Calculated properties

Calculations on Ni2FeP2 (P-4m2, #115) (compare: mixture) with RPBE against the same mixture yield a RPBE energy relative to the mixture of competing phases of 86 meV atom⁻¹.

With RPBE against the same mixture, we obtain for LiPtGa2 (Fm-3m) (compare: mixture) a RPBE energy relative to the mixture of competing phases of 13 meV atom⁻¹.